Within PET-OMat-S (machine-learned potential), YbSi (Cmcm, No. 63) is found to have a mean atomic volume of 20.6 Å³ per atom.
Within SCAN, SrCaHf2O6 (Fm-3m) is found to have an enthalpy of formation of -3.67 eV atom⁻¹.